DFT results

the Σ7 (21-30) twin boundary in WC-type WC was studied in DFT (r2SCAN), where its nearest-neighbor C-C distance (shortest) equals 2.69 Å, its closest C-W approach equals 2.09 Å and its nearest-neighbor W-W distance (shortest) equals 2.73 Å.
Within DFT (r2SCAN), the Σ83 (119)[1-10] symmetric tilt grain boundary in diamond-cubic C (remark: a lower structure may exist) is found to have a nearest-neighbor C-C distance of 1.44 Å.